Computed values

RPBE//rev-vdW-DF2 run on the reaction N2O* → NO* + N* on Ru(0001) precovered with 0.6 cymene per nm², 1.59 nm² cell, cymene: p-cymene (remark: any barrier to entering the layer is left out) finished: energy of the activated complex relative to the reactant in the gas phase = -0.18 eV